r2SCAN + SOC predicts that Rb3TlO3 (C2/m) has a valence spin splitting of 0.00 meV, a valence spin splitting coefficient α of 0.00 eV Å, a conduction spin splitting of 0.00 meV and a conduction spin splitting coefficient α of 0.00 eV Å.

r2SCAN+rVV10 shifted to the HSE06 gap predicts that Sc2SnTe4 (C2/m) has a refractive index at long wavelengths of 3.56, an electronic permittivity of 12.7, a refractive index at 589 nm of 4.64, a birefringence at long wavelengths of 0.201, a birefringence at 589 nm of 0.927 and an onset of direct absorption at 1 per μm of 1.06 eV.

r²SCAN gives Rh2Al8Si (C2/m) a nearest neighbours (Al–Al) of 2.43 Å, a nearest neighbours (Rh–Al) of 2.51 Å and a nearest neighbours (Al–Si) of 2.54 Å.

r²SCAN gives Ti3C2Sb (P63/mmc) a states at Fermi level with spin-orbit coupling of 0.40 per eV per atom.